DFT results

pristine (001) facet of anatase TiO2, etch step CH3Cl(g) → CH3 (on 1 O) + Cl (on 1 Ti), with the surface's Ti-O parted (CH3Cl breaking its C-Cl bond), in-plane supercell area: 1.28 nm2 by transition-state theory on ωB97M-V//r²SCAN+rVV10 (remark: not checked against measurements; the surface is metastable, as it has a lower form) → log10 of the rate of crossing the barrier in s⁻¹ (from the gas at 1 Torr, per free site, 25 °C) -6.0, log10 of the rate of crossing the barrier in s⁻¹ (from the gas at 1 Torr, per free site, 250 °C) -2.8, log10 of the rate of crossing the barrier in s⁻¹ (from the gas at 1 Torr, per free site, 600 °C) -0.8, log10 of the rate constant of crossing the barrier in s⁻¹ (from the adsorbed state, 25 °C) -4.4, log10 of the rate constant of crossing the barrier in s⁻¹ (from the adsorbed state, 250 °C) 2.7, log10 of the rate constant of crossing the barrier in s⁻¹ (from the adsorbed state, 600 °C) 6.5